Computed values

* tetragonal ScAlGe2 (P4/mmm): r²SCAN average QTAIM atomic volume of Sc 11.2 Å3, average QTAIM atomic volume of Al 14.1 Å3, average QTAIM atomic volume of Ge 22.4 Å3
* tetragonal Fe4Ni5 (I4/mmm): r²SCAN average QTAIM atomic volume of Fe 10.9 Å3, average QTAIM atomic volume of Ni 11.4 Å3
* Li2Pb3Cl8 (C2/m): r2SCAN+rVV10 average QTAIM atomic volume of Li 3.8 Å3, average QTAIM atomic volume of Pb 24.2 Å3, average QTAIM atomic volume of Cl 34.5 Å3
* CoPd2Se4 (Imma): r²SCAN average QTAIM atomic volume of Co 10.4 Å3, average QTAIM atomic volume of Pd 18.8 Å3, average QTAIM atomic volume of Se 22.1 Å3
* tetragonal ScZr2Zn5 (I4/mmm): r²SCAN average QTAIM atomic volume of Sc 11.4 Å3, average QTAIM atomic volume of Zr 16.7 Å3, average QTAIM atomic volume of Zn 18.3 Å3
* orthorhombic Ag3TaF8 (C222): r2SCAN+rVV10 average QTAIM atomic volume of Ag 22.2 Å3, average QTAIM atomic volume of Ta 8.6 Å3, average QTAIM atomic volume of F 15.0 Å3
* orthorhombic GdCl3 (Cmcm): r2SCAN+rVV10 average QTAIM atomic volume of Gd 15.8 Å3, average QTAIM atomic volume of Cl 26.8 Å3
* orthorhombic Sc14HfZr (Amm2): r²SCAN average QTAIM atomic volume of Sc 20.8 Å3, average QTAIM atomic volume of Hf 48.0 Å3, average QTAIM atomic volume of Zr 42.5 Å3
* Ag3ReCl8 (C222): r2SCAN+rVV10 average QTAIM atomic volume of Ag 18.8 Å3, average QTAIM atomic volume of Re 13.1 Å3, average QTAIM atomic volume of Cl 27.7 Å3
* monoclinic Na3YPu2Se6 (C2/m): r2SCAN+rVV10 average QTAIM atomic volume of Na 9.6 Å3, average QTAIM atomic volume of Y 15.2 Å3, average QTAIM atomic volume of Pu 21.4 Å3, average QTAIM atomic volume of Se 37.5 Å3
* tetragonal CaRh4Si3 (P4/mmm): r²SCAN average QTAIM atomic volume of Ca 12.6 Å3, average QTAIM atomic volume of Rh 18.8 Å3, average QTAIM atomic volume of Si 12.7 Å3
* monoclinic La5Se6 (C2/m): r2SCAN+rVV10 average QTAIM atomic volume of La 23.1 Å3, average QTAIM atomic volume of Se 36.2 Å3
* Ru2GaP (P4/mmm): r²SCAN average QTAIM atomic volume of Ru 14.4 Å3, average QTAIM atomic volume of Ga 11.0 Å3, average QTAIM atomic volume of P 11.7 Å3
* Sc2NbCo2 (Immm): r²SCAN average QTAIM atomic volume of Sc 11.7 Å3, average QTAIM atomic volume of Nb 21.2 Å3, average QTAIM atomic volume of Co 19.9 Å3
* triclinic CuC2NH2Br (P-1): r2SCAN+rVV10 average QTAIM atomic volume of Cu 13.6 Å3, average QTAIM atomic volume of C 9.5 Å3, average QTAIM atomic volume of N 13.2 Å3, average QTAIM atomic volume of H 6.3 Å3, average QTAIM atomic volume of Br 34.1 Å3
* tetragonal BaNi8As4 (I4/m): r²SCAN average QTAIM atomic volume of Ba 25.1 Å3, average QTAIM atomic volume of Ni 11.9 Å3, average QTAIM atomic volume of As 18.1 Å3
* CsRh5Te8 (C2/m): r2SCAN+rVV10 average QTAIM atomic volume of Cs 36.5 Å3, average QTAIM atomic volume of Rh 17.5 Å3, average QTAIM atomic volume of Te 29.6 Å3
* monoclinic K2ReS4 (P2_1/m): r2SCAN+rVV10 average QTAIM atomic volume of K 20.9 Å3, average QTAIM atomic volume of Re 16.6 Å3, average QTAIM atomic volume of S 32.5 Å3
* triclinic C12H7NO3 (P-1): r2SCAN+rVV10 average QTAIM atomic volume of C 10.0 Å3, average QTAIM atomic volume of H 6.1 Å3, average QTAIM atomic volume of O 15.9 Å3, average QTAIM atomic volume of N 7.2 Å3
* monoclinic C6H17Ag2N3O5S2 (P2_1): r2SCAN+rVV10 average QTAIM atomic volume of Ag 21.3 Å3, average QTAIM atomic volume of C 6.8 Å3, average QTAIM atomic volume of O 17.9 Å3, average QTAIM atomic volume of N 13.9 Å3, average QTAIM atomic volume of H 3.8 Å3, average QTAIM atomic volume of S 23.2 Å3
* Cr2FeIr8 (C2/m): r²SCAN average QTAIM atomic volume of Cr 9.1 Å3, average QTAIM atomic volume of Fe 9.2 Å3, average QTAIM atomic volume of Ir 15.5 Å3
* monoclinic BaTi2TeO8 (C2/m): r²SCAN average QTAIM atomic volume of Ba 26.3 Å3, average QTAIM atomic volume of Ti 8.6 Å3, average QTAIM atomic volume of Te 8.2 Å3, average QTAIM atomic volume of O 17.1 Å3
* triclinic Rh2Ga13 (P-1): r²SCAN average QTAIM atomic volume of Rh 19.1 Å3, average QTAIM atomic volume of Ga 17.1 Å3
* tetragonal Hf3TiPd12 (P4/mmm): r²SCAN average QTAIM atomic volume of Hf 12.4 Å3, average QTAIM atomic volume of Ti 9.9 Å3, average QTAIM atomic volume of Pd 16.8 Å3
* tetragonal Ba7SrTi8O24 (I4mm): r²SCAN average QTAIM atomic volume of Ba 20.4 Å3, average QTAIM atomic volume of Sr 16.0 Å3, average QTAIM atomic volume of Ti 7.0 Å3, average QTAIM atomic volume of O 12.5 Å3
* orthorhombic Sc3As2 (Pnma): r²SCAN average QTAIM atomic volume of Sc 13.4 Å3, average QTAIM atomic volume of As 31.1 Å3
* triclinic MgVSiO5 (P1): r2SCAN+U average QTAIM atomic volume of Mg 5.2 Å3, average QTAIM atomic volume of V 6.9 Å3, average QTAIM atomic volume of Si 2.8 Å3, average QTAIM atomic volume of O 13.5 Å3
* monoclinic Tl4I3Br (P2/c): r2SCAN+rVV10 average QTAIM atomic volume of Tl 33.6 Å3, average QTAIM atomic volume of I 49.9 Å3, average QTAIM atomic volume of Br 40.1 Å3
* monoclinic K2Pd(CN)4 (P2_1/c): r²SCAN average QTAIM atomic volume of K 21.5 Å3, average QTAIM atomic volume of Pd 21.4 Å3, average QTAIM atomic volume of C 12.5 Å3, average QTAIM atomic volume of N 24.2 Å3
* orthorhombic La2Cu4Al5 (Fmmm): r²SCAN average QTAIM atomic volume of La 22.9 Å3, average QTAIM atomic volume of Cu 22.2 Å3, average QTAIM atomic volume of Al 14.0 Å3
* AgMg5Se6 (C2/m): r²SCAN average QTAIM atomic volume of Ag 18.0 Å3, average QTAIM atomic volume of Mg 6.1 Å3, average QTAIM atomic volume of Se 33.4 Å3
* tetragonal HfNbMn2 (P4/mmm): r²SCAN average QTAIM atomic volume of Hf 16.1 Å3, average QTAIM atomic volume of Nb 19.3 Å3, average QTAIM atomic volume of Mn 16.4 Å3